Simulation summary

Within HISS, Cd4IPTe2 in Pmn2_1, #31 is found to have a calculated band gap by HISS of 2.07 eV and a calculated excess of the least direct gap over the band gap by HISS of 0.00 eV.

Within DFT-r2SCAN, La2O7Sb2 in Fd-3m, #227 is found to have a volume of 14.8 Å³ per atom.

Within r2SCAN+rVV10, CuGaN4Si2 in Pc, #7 is found to have a formation energy of -0.88 eV per atom.

MgO3Zn2 in Cmc2_1, #36 (temperature: 300) was studied in Boltzmann equation in r2SCAN, where its mean lattice thermal conductivity in r2SCAN at 300 K equals 26.5 W/(m K), its lattice thermal conductivity in its worst direction at 300 K by the Boltzmann equation in r2SCAN equals 24.40 W/(m K), its ratio of the best direction's lattice thermal conductivity to the worst's at 300 K by the Boltzmann equation in r2SCAN equals 1.24, its mean width of the phonons, as a share of their frequency, at 300 K by the Boltzmann equation in r2SCAN equals 0.96 % and its share of the lattice thermal conductivity that is tunnelling between modes at 300 K by the Boltzmann equation in r2SCAN equals 0.79 %.

Within r2SCAN+U, double perovskite Ba2MoNiO6 is found to have a density of 6.64 g/cm³ and an energy above competing phases of -23 meV/atom.

RhSn in P-62m, #189 was studied in DFT-r2SCAN, where its resistivity at 300 K of a square wire 8 nm wide in r2SCAN equals 4.9 μΩ cm.

Fe5NbO10 in P-1 was studied in r2SCAN+U, where its largest atomic moment equals 3.94 μB, its magnetisation equals 0.34 T and its lead of parallel spins over the best other order equals -192 meV per magnetic atom.

anhydrous magnesium chloride (MgCl2) in Fd-3m, #227 was studied in PBE0, where its calculated band gap equals 7.67 eV. Experimentally, MgCl2 (R-3m) has a band gap of 9.2 eV.

the O6Ru2Ti (11-1) surface in P2_1/c, #14 was studied in DFT-r2SCAN, where its surface energy equals 0.97 J/m².

Within DFT-HSE06, Ge4Hf4O20PbSr3 in P2, #3 (temperature: 300) is found to have a mean lattice thermal conductivity with one isotope of each element at 300 K by the Boltzmann equation in HSE06 of 1.55 W/(m K), a share of the heat-carrying phonons' scattering that is by four-phonon collisions at 300 K by the Boltzmann equation in HSE06 of 13.5 % and a free path beyond which half of the heat is carried at 300 K by the Boltzmann equation in HSE06 of 3.7 nm.

the AuRbZn (0001) surface in P-3m1, #164 was studied in DFT (LDA), where its surface energy equals 0.13 J/m².

The (10-14) surface of MoB2S4 in P-6m2 was studied in r2SCAN+rVV10 (remark: may be polar), where its surface energy equals 1.16 J/m².

Within r2SCAN+rVV10, AlI2InTe2 in Pc, #7 is found to have a shear modulus of 11 GPa and a Young's modulus of 27 GPa.

Within Boltzmann transport in two models of scattering (r2SCAN's bands fitted to HSE06's, with spin-orbit coupling), SnGeTeSe in P21/m (temperature: 900, bands: hse06, doping: 19) is found to have a two-signed Seebeck coefficient at 900 K of 282 μV/K.

Within DFT-r2SCAN, Co3RuSi4 in R3, #146 is found to have a volume of 11.3 Å³ per atom.

Within DFT-PBEsol, C3NbZr2 in P6_3/mmc, #194 is found to have a density of 7.14 g/cm³, an energy above competing phases of 36 meV/atom and a states at Fermi level of 0.48 per eV per atom.